DFT results

When the (10-10) surface of Y2Pt4InGa (space group P-3m1) (7.7 Å film) is calculated with v2-sregTM, the workfunction is 3.89 eV.
When a sheet of HfTaS2Se2 (space group P2/m) (2 layers) is calculated with rev-vdW-DF2 (remark: doubtful), the workfunction is 5.21 eV.
We ran PBEsol on the (11-20) surface of Ru2PtNi (space group R3m) (6.7 Å film) and found that its workfunction is 4.76 eV.
When the (110) surface of NbVMn2 (space group P4/mmm) (6.2 Å film) is calculated with vdW-DF2 (remark: doubtful), the workfunction is 4.79 eV.
When the (110) facet of Ge5Te6 (space group C2/m, no. 12) (t_film = 17.5 Å) is calculated with mTASK (remark: doubtful: the cells may differ in a second way, such as a distortion that only some of them made, so their differences needn't come from the stated change), the workfunction is 4.71 eV.
We ran r²SCAN on the (001) facet of WSTe (space group F-43m, no. 216) (t_film = 5.1 Å) and found that its workfunction is 4.76 eV.
We ran HSE06 on a (0001) film of Mn3Fe (about 12 Å thick ({0001} on the underlying hexagonal axes), with Ni for the outermost Fe) and found that its workfunction is 4.63 eV.
When the (110) surface of CuIn3 (space group P21/m) (3.5 Å film) is calculated with r²SCAN, the workfunction is 4.10 eV.
We ran optB88-vdW on a (001) film of Mn4GeS8 (about 14 Å thick (on the ordered crystal's own axes), with Te for the outermost S) (remark: doubtful) and found that its workfunction is 3.89 eV.
When the (100) surface of Sr2Pt4Si3 (space group I-4m2) (8.3 Å film) is calculated with HSE06, the workfunction is 3.82 eV.
When a (010) surface slab of Sc3In2Se6 (with a thickness of about 12 Å, orientation given in the ordered crystal's own axes) is calculated with HISS+SOC, the workfunction is 5.25 eV.
When the (001) facet of Mg3Zn9Al2 (space group Immm, no. 71) (t_film = 11.7 Å) is calculated with PBEsol, the workfunction is 3.95 eV.